DFT (PBE) predicts that Ge3CSi16 in P1 has an alloy formation enthalpy from the Cm parent compounds GeSi4 and CSi4 of 26.60 meV per atom and a mh* (harmonic average over directions) of 0.216 m0.